DFT results

DFT-r2SCAN run on orthorhombic PdSn finished: formation energy from the elements = -0.51 eV per atom
DFT (LDA) run on ordered HgS0.8Te0.2 (I-4m2, tetragonal), P_Te, 1-in-5 replacement (remark: doubtful) finished: total spin moment ms of the cell = 0.000 Bohr magnetons, largest atomic spin magnetic moment = 0.000 Bohr magnetons
DFT (LDA) run on TiMoN (I-4m2), (100) surface, 6.4 Å film (remark: doubtful: it includes the strain energy of another functional's geometry) finished: surface energy γ = 2.39 J/m^2
DFT (LDA) run on NaCu2 (Fd-3m, cubic), Zr_Na, 1-in-8 replacement (remark: doubtful: it includes the strain energy of another functional's geometry) finished: ΔE_sub = -0.43 eV
DFT-PBE run on LaFeSi (P4/nmm, tetragonal), v_Fe^0, calculated in a cell of 24 atoms finished: mean outward displacement of first-shell atoms from the defect site = -0.100 Å, maximum atomic displacement in the host lattice = 0.133 Å
DFT-PBE run on Mn3Ir(0001) surface (P6_3/mmc, hexagonal), 8.1-Å-thick slab (remark: doubtful) finished: work function Φ = 4.97 eV
DFT-PBEsol run on Nb2C, film, in (100) orientation,, thickness ≈ 11 Å, Ta substituted for the outermost Nb finished: work function Φ = 3.75 eV
PBE0@PBE run on Pb4Te3Se, sheet (remark: doubtful) finished: conduction band minimum below the vacuum level = 3.03 eV
DFT-PBE run on Hf4Al2CN(11-20) surface (P-3m1, trigonal), 8.0-Å-thick slab finished: near-Fermi-level density of states (DOS, window half-width ≈ 0.2 eV) = 0.592 states/eV per atom
DFT-PBE run on Zn4GeSiO8 (I-4), neutral O interstitial, 42-atom cell, from the pure elements finished: formation enthalpy = 1.95 eV
DFT-PBEsol run on CV2(11-20) surface (P-3m1, trigonal), 4.3-Å-thick slab finished: work function Φ = 3.92 eV
MS2 run on hcp Ag (P63/mmc), (11-20) surface, 8.8 Å film finished: work function Φ = 4.18 eV [expt.: Ag (Fm-3m): work function = 4.26 eV (flagged relatively uncertain, photoemission)]